First-principles data

MgO (magnesia) in P6_3mc, at 600 K by r2SCAN => lattice thermal conductivity within one 100 nm grain (a) 32 W/(m K), lattice thermal conductivity within one 100 nm grain (b) 32 W/(m K), lattice thermal conductivity within one 100 nm grain (c) 26 W/(m K)
WZr3N6 in Cmc2_1, at 300 K by r2SCAN => cubic forces at classical thermal displacements percent of harmonic 13, four phonon percent of heat carrying phonons scattering 3, tunnelling percent of conductivity 6
AlInCu2Te4 in I-4, n-type conduction by HSE06 + spin-orbit coupling => Seebeck coefficient at 600 K (doping 1e+18 per cm³) -508 μV/K, Seebeck coefficient at 600 K (doping 1e+19 per cm³) -317 μV/K, Seebeck coefficient at 600 K (doping 1e+20 per cm³) -158 μV/K, Seebeck coefficient at 600 K (doping 1e+21 per cm³) -62 μV/K
InPSe3S in P1 by r²SCAN+rVV10 and r²SCAN => strongest Raman line 170 cm-1, strongest Raman line percent of area 27, strongest Raman line efficiency 3600 ×10⁻⁹ per cm per sr, total Raman efficiency 13000 ×10⁻⁹ per cm per sr, mean electronic permittivity 6.32
CuLa3O6 in Cmc2_1 by r2SCAN (remark: without LO-TO splitting) => highest zone-center phonon 557 cm-1
SrP in P-62m by r²SCAN+rVV10 => highest phonon frequency 432 cm-1, mean phonon frequency 174 cm-1, Debye temperature of the mean phonon frequency 333 K, widest phonon gap 92 cm-1, zero point energy 32.3 meV/atom, isochoric specific heat at 298 K 0.393 J/(g K)
FeNbO4 in C2/m, at 600 K by r²SCAN+U => cubic forces at classical thermal displacements percent of harmonic 20, four phonon percent of heat carrying phonons scattering 12, tunnelling percent of conductivity 17
IrSnCuS4 in Imma by r²SCAN + spin-orbit coupling (remark: The undoped crystal's own electrons and holes change the coefficient by 10 μV/K or more up to 10¹⁹ per cm³ at 900 K, and the second set's often at heavier doping and lower temperature too. Those values hang on the gap, and on giving electrons and holes the same relaxation time. r2SCAN usually makes a gap too narrow. HSE06 gives these bands a gap of 1.54 eV) => undoped conductivity over relaxation time (a, 600 K) 0.00059 ×10¹⁸ per Ω m s, undoped conductivity over relaxation time (a, 900 K) 0.025 ×10¹⁸ per Ω m s, undoped conductivity over relaxation time (b, 600 K) 0.00097 ×10¹⁸ per Ω m s, undoped conductivity over relaxation time (b, 900 K) 0.035 ×10¹⁸ per Ω m s, undoped conductivity over relaxation time (c, 600 K) 0.00061 ×10¹⁸ per Ω m s, undoped conductivity over relaxation time (c, 900 K) 0.025 ×10¹⁸ per Ω m s
La3Si2O7Cl3 in P2_1 by r2SCAN (remark: signs depend on the cell's orientation) => Pockels coefficient (r41) -1.06 pm/V, Pockels coefficient (r22) -1.05 pm/V, Pockels coefficient (r32) -0.99 pm/V, Pockels coefficient (r43) -0.61 pm/V, Pockels coefficient (r63) -0.54 pm/V, Pockels coefficient (r52) -0.49 pm/V
BaSnSi2O6 in Cmcm, at 300 K by r2SCAN => frequency below which heat is carried (50%) 53 cm-1, frequency below which heat is carried (90%) 399 cm-1
MgGaAlO4 in P4122 by r2SCAN => highest phonon frequency 834 cm-1, highest longitudinal phonon frequency at gamma 834 cm-1, mean phonon frequency 435 cm-1, Debye temperature of the mean phonon frequency 835 K, widest phonon gap 9 cm-1, zero point energy 80.9 meV/atom
SnZnYb in P6_3mc by r²SCAN + spin-orbit coupling (remark: The undoped crystal's own electrons and holes change the coefficient by 10 μV/K or more up to 10²¹ per cm³ at 300 K, up to 10²¹ at 600 K and up to 10²¹ at 900 K, and the second set's often at heavier doping and lower temperature too. Those values, of which some even have their sign reversed, hang on the overlap, and on giving electrons and holes the same relaxation time. r2SCAN can close a real gap) => undoped conductivity over relaxation time (a, 300 K) 100 ×10¹⁸ per Ω m s, undoped conductivity over relaxation time (a, 600 K) 170 ×10¹⁸ per Ω m s, undoped conductivity over relaxation time (a, 900 K) 220 ×10¹⁸ per Ω m s, undoped conductivity over relaxation time (c, 300 K) 33 ×10¹⁸ per Ω m s, undoped conductivity over relaxation time (c, 600 K) 47 ×10¹⁸ per Ω m s, undoped conductivity over relaxation time (c, 900 K) 61 ×10¹⁸ per Ω m s
Pd4Ti2HfSb4 in I-42m, at 300 K by r2SCAN => median free path (heat carriers) 120 nm, median speed (heat carriers) 2.2 km/s, median lifetime (heat carriers) 38 ps
Be2GeSiP4 in I-4, n-type conduction by r²SCAN + spin-orbit coupling (remark: The undoped crystal's own electrons and holes change the coefficient by 10 μV/K or more up to 10¹⁸ per cm³ at 900 K, and the second set's often at heavier doping and lower temperature too. Those values hang on the gap, and on giving electrons and holes the same relaxation time. r2SCAN usually makes a gap too narrow. HSE06 gives these bands a gap of 1.55 eV) => Seebeck coefficient at 300 K (doping 1e+18 per cm³) -357 μV/K, Seebeck coefficient at 300 K (doping 1e+19 per cm³) -173 μV/K, Seebeck coefficient at 300 K (doping 1e+20 per cm³) -55 μV/K
BaNdFe2O5 in Pmma by r²SCAN+U => spontaneous polarisation 0.0 μC/cm²
LaInS3 in Pnma by r2SCAN => mean longitudinal polar phonon 34 meV